Within PBE0-D3(BJ), gaseous Mg(CF3)2 is found to have a magnitude of the dipole moment of 0.01 D, an E_HOMO of -8.11 eV, a calculated E_gap (HOMO-LUMO) of 6.40 eV, a ZPE correction to the electronic energy of 67.0 kJ mol⁻¹, an absolute entropy at 298 K (standard state) of 413 J/(mol K) and a harmonic frequency of the strongest IR band of 1040 cm-1.
a single gas-phase pair of neutral Sr and Lu atoms (lowest-energy state found, μ > 0 for Lu(δ+) polarity) was studied in scalar-relativistic r2SCAN, where its permanent dipole moment (PDM) at R = 2.4 Å equals -2.94 D, its permanent dipole moment (PDM) at R = 2.6 Å equals -1.63 D, its permanent dipole moment (PDM) at R = 2.8 Å equals -1.26 D and its permanent dipole moment (PDM) at R = 3 Å equals -1.35 D.
gaseous WF5(OiPr) (name: pentafluoro(isopropoxo)tungsten) was studied in ωB97M-V without VV10//ωB97X-D3(BJ), where its magnitude of the dipole moment equals 5.33 D.
gaseous AlMe2(OSiMe3) (name: dimethyl(trimethylsiloxo)aluminium) was studied in ωB97M-V without VV10//ωB97X-D3(BJ), where its magnitude of the dipole moment equals 0.55 D.